Simulation summary

When bis(ethylcyclopentadienyl)ruthenium adsorbed on a full inhibitor layer of butanethiol (bound by BuSH + OH* → C4H9S* + H2O; 3.1 per nm²) on amorphous Ta2O5 with 4.7 OH/nm² (at a gas pressure of 10 Pa, in a 1.27 nm² simulation cell) is calculated with transition-state theory on HSE06-D3(BJ)//r²SCAN+rVV10 (remark: not checked against measurements; one patch of a glass that a learned potential made; the slab has a lower form; with estimated vibrations), the log10 of the equilibrium site occupancy (fraction of sites) by the intact molecule at 250 °C, neglecting reactions is -6.8. We ran transition-state theory on optB88-vdW//r²SCAN+rVV10 on bis(ethylcyclopentadienyl)ruthenium adsorbed on a full inhibitor layer of trimethoxy(phenyl)silane (bound by SiPh(OMe)3 → SiC8H11O2* + CH3O*; 1.1 per nm²), less one molecule per cell, on TiN (100), bare (at a gas pressure of 10 Pa, in a 1.78 nm² simulation cell) (remark: not checked against measurements; with estimated vibrations) and found that its log10 of the equilibrium site occupancy (fraction of sites) by the intact molecule at 250 °C, neglecting reactions is -2.1.